Formula  Symmetry  System  experimental value  Theory  Remark  Result
GeSiO4  Cmmm  (100) surface, 12.3 Å film  -  GGA-PBE  -  calculated E_gap 2.6 eV
SiSn  R-3m  Al substituting for Sn, 25% Al  -  GGA-PBE  -  average DOS within approximately ±0.4 eV of the Fermi level 0.231 states/eV per atom
TaVO5  #31  (100) surface plane, slab thickness = 3.8 Å  -  GGA-PBEsol  -  EA 4.9 eV
InGaN2  -  (010) film, about 12 Å thick (on the ordered crystal's own axes)  -  HSE06@PBE  -  EA 4.4 eV
stishovite (silica)  #136  (001) surface plane, slab thickness = 4.0 Å  SiO2 (amorphous): electron affinity 0.9 eV (300 K, approximate)  GGA-PBE  -  EA 4.9 eV
sodium thioarsenate (Na3AsS4)  #114  (001) surface plane, slab thickness = 14.4 Å  -  GGA-PBE  -  EA 4.2 eV
Ca2HfRuO6  #87  -  -  GGA-PBEsol  -  crystal density 6.309 g/cm³; mean distance to the closest neighbouring atom 2.068 Å; cell length a 5.483 Å; cell parameter along the c axis 7.980 Å; mean separation ⟨d⟩ between calcium and its 12 closest neighbors 2.786 Å
Co2CuAuIn3Al3  Pm  -  -  LAK  -  average DOS within approximately ±0.4 eV of the Fermi level 0.348 states/eV per atom
GaAl2Sb3  -  (11-20) film, about 9 Å thick ({110} on the underlying cubic axes), with Bi for the outermost Sb  -  r²SCAN  -  EA 3.8 eV
Hf2SeS3  #164  -  -  PBE+D3(BJ)  doubtful  total (electronic + ionic) dielectric constant 34
3C-silicon carbide  #216  (110) surface plane, H-capped slab of thickness 7.7 Å  -  LDA  -  EA 3.3 eV
ZrTi3SO7  #8  -  -  GGA-PBEsol  -  atomic volume 13 Å³/atom
silver thioarsenite (Ag3AsS3)  #161  Pb_As, 1 of 4 replaced  -  GGA-PBEsol  -  substitution energy -0.1 eV
bcc indium  -  (110) surface plane, slab thickness = 15.7 Å  -  PW91  doubtful  average DOS within approximately ±0.2 eV of the Fermi level 0.564 states/eV per atom
Ga2AlPAs2  #156  (11-20) surface plane, slab thickness = 6.0 Å  -  r²SCAN  -  IP 5.5 eV
HfTiVN3  #156  (11-20) surface plane, slab thickness = 4.6 Å  -  GGA-PBE  doubtful  workfunction 3.5 eV